First-principles data

r2SCAN+rVV10 predicts that Hf0.75Zr0.25O2 with the monoclinic P21/c structure, Gd acceptors on 12.5% of the cation sublattice, O-site vacancies (3.12%) providing charge compensation (σ = 0, single SQS configuration, Hf21Zr7Gd4O62) has a monoclinic angle of 98.8 degrees and a volume per cation of 35.30 Å3.
r2SCAN+rVV10 gives monoclinic (P21/c) HfO2 with Ga on 9.38% of the cation sites and V on 9.38% of the cation sites (stress-free, one quasi-random Hf26Ga3V3O64 cell) a monoclinic angle of 98.0 degrees and a volume per cation of 33.79 Å3.